Computed values

SevenNet-l3i5 (machine-learned potential) predicts that ordered Ga0.75Al0.25N (No. 12) has an E_f of -0.3 eV/atom.

GGA-PBEsol predicts that a (100)-oriented orthorhombic perovskite magnesium metagermanate surface (10.3 Å thick layer) has a conduction band minimum below the vacuum level of 4.3 eV.

GGA-PBEsol gives ordered AlP0.4As0.6 (No. 160) an elastic stiffness constant C13 of 41.36 GPa, an elastic stiffness constant C33 of 150.8 GPa, an elastic stiffness constant C44 of 36.71 GPa, a Poisson's ratio (Hill) of 0.272, a Vickers hardness predicted by an empirical model of 6.314 GPa and a polycrystalline longitudinal sound velocity of 6.465 km/s.

SevenNet-l3i5+D3(BJ) (machine-learned potential) gives 2H beta-gallium monoselenide an E_f of -0.6 eV/atom. In the lab, GaSe (phase not stated) shows a formation enthalpy of -38 kcal/mol (298 K).